DFT results

According to PBEsol, a Fe-on-In substitution (site 4 of 4) in In2BAs3 (#156) (1 in 16) has a substitution energy of 0.66 eV.
At the HSE06 level, Si substituting for Bi in SrZnBiF (P4/nmm) (1 in 8) (remark: doubtful: it includes the strain energy of another functional's geometry) shows a substitution energy of 0.70 eV.
At the r²SCAN+rVV10 level, an Al-on-Ni substitution in ZrNiSi (#129) (1 in 8) shows a substitution energy of 0.46 eV.
According to TM, Te substituting for S (next to 1 Hg and 3 Zn) in HgZnSSe (Cm) (1 in 9) (remark: doubtful: it includes the strain energy of another functional's geometry) has a substitution energy of 0.37 eV.
According to PBEsol, a Zn-on-Ca substitution in calcium pyrotantalate (#227) (1 in 8) has a substitution energy of 3.97 eV.
According to PBEsol, a Re-on-Y substitution in Y2BiO2 (#139) (1 in 10) has a substitution energy of 8.47 eV.
At the PET-MAD-S 1.6 (machine-learned potential) level, a S-on-As substitution in In2AlAs2Sb (#119) (1 in 10) shows a substitution energy of -0.33 eV.
According to HSE06, a Nb-on-Sb substitution (site 2 of 2) in trigonal GST-147 (1 in 16) (remark: doubtful: it includes the strain energy of another functional's geometry) has a substitution energy of -0.43 eV.
At the vdW-DF level, a Ba-on-Cs substitution in Cs2VCl4Br2 (#139) (1 in 8) (remark: doubtful: it includes the strain energy of another functional's geometry) shows a substitution energy of -2.81 eV.
At the PBEsol level, Mn substituting for Ir (14-fold site) in Zr3Ir4 (R-3) (1 in 16) shows a substitution energy of 0.84 eV.
According to BLYP, a vanadium-on-Y substitution in M-yttrium niobate (1 in 8) (remark: doubtful: it includes the strain energy of another functional's geometry) has a substitution energy of 5.56 eV.
At the HSE06 level, an As-on-Sn substitution in CaYSn2 (#123) (1 in 16) shows a substitution energy of -0.47 eV.
At the HSE06 level, a vanadium-on-Ta substitution (next to 8 Mo and 6 Ta) in Ta3Mo5 (#107) (1 in 12) shows a substitution energy of 0.30 eV.
According to r²SCAN+rVV10, a Se-on-Ge substitution in stannite Cu2HgGeS4 (1 in 5) (remark: doubtful: it includes the strain energy of another functional's geometry) has a substitution energy of 2.78 eV.
According to PET-OMat-S (machine-learned potential), an Au-on-Pt substitution in Ba3PtAs4 (#12) (1 in 5) has a substitution energy of 0.82 eV.
According to PBEsol, a Sb-on-Ge substitution (3-fold site) in Hf2Ge3SiN8 (#8) (1 in 6) has a substitution energy of 1.83 eV.
At the MACE-MPA-0 (machine-learned potential) level, a Pb-on-Ga substitution in In3GaN4 (#115) (1 in 8) shows a substitution energy of 2.45 eV.
At the r2SCAN level, a Mg-on-Si substitution in β-silicon carbide (1 in 27) shows a substitution energy of 4.32 eV.
According to SOGGA, a Ce-on-La substitution in La2Rh2In (#127) (1 in 12) (remark: doubtful: it includes the strain energy of another functional's geometry) has a substitution energy of -0.14 eV.
At the r2SCAN level, K substituting for La in SrLaCu2Sb2 (P-3m1) (1 in 4) shows a substitution energy of 1.91 eV.
According to OFR2, a Mo-on-Mn substitution in TaMnCo2 (#225) (1 in 8) (remark: doubtful: it includes the strain energy of another functional's geometry) has a substitution energy of 1.13 eV.
According to r2SCAN, a Se-on-As substitution (site 1 of 3) in In6NP2As3 (#1) (1 in 12) (remark: doubtful) has a substitution energy of -0.77 eV.
According to r2SCAN, a Pd-on-Co substitution in ScZrRuCo (#216) (1 in 8) (remark: doubtful: the cells may be in different spin or electronic states, so their differences needn't come from the stated change) has a substitution energy of -2.35 eV.
At the PET-OMAD-S (machine-learned potential) level, a Cd-on-Al substitution (next to 8 Al, 2 Cu and 2 Ti) in TiAgCuAl9 (#99) (1 in 36) shows a substitution energy of 0.37 eV.
According to HSE06, C substituting for N in Na5MoNO4 (Cmcm) (1 in 4) has a substitution energy of 3.86 eV.
At the r2SCAN level, a Nb-on-Co substitution in C15 TaCo2 (#227) (1 in 16) shows a substitution energy of 0.56 eV.
At the r2SCAN level, an O-on-N substitution (site 5 of 5) in In4AlN5 (#160) (1 in 15) (remark: doubtful) shows a substitution energy of -2.31 eV.
At the PBEsol level, Fe substituting for In (site 3 of 3) in In6NPAs4 (C2) (1 in 24) shows a substitution energy of 1.37 eV.
At the HSE06 level, a Si-on-Ni substitution (site 2 of 2) in CaNi4O8 (#166) (1 in 8) shows a substitution energy of -5.88 eV.
At the LDA level, an In-on-Ta substitution in Ba2TaRuO6 (#225) (1 in 4) (remark: doubtful: it includes the strain energy of another functional's geometry) shows a substitution energy of 6.47 eV.
According to PBEsol+D3(BJ), a Cd-on-Al substitution (4-fold site) in CaAl2SiO6 (#9) (1 in 8) (remark: doubtful: it includes the strain energy of another functional's geometry) has a substitution energy of 8.39 eV.
According to HSE06+D3(BJ), a Sb-on-S substitution (site 2 of 7) in Ta3WS7Se (#8) (1 in 21) (remark: doubtful: the cell isn't fully relaxed) has a substitution energy of 2.46 eV.